According to GGA-PBEsol, a cesium substitutional on francium in CoFr₂F₆ [Fm3̄m] (doped with 12.5% cesium) has an electronic DOS in a window of about ±0.4 eV centered on the Fermi energy of 0.483 states/eV per atom, a spin polarization around the Fermi energy of -91.05 %, a net spin magnetisation per cell of 4 μ_B and a highest spin magnetic moment among all atomic sites of 0.770 μ_B.

According to GGA-PBEsol, the (110) surface of La2AuP2O [C2/m] (8.0 Å film) has a CBM depth below vacuum of 2.7 eV.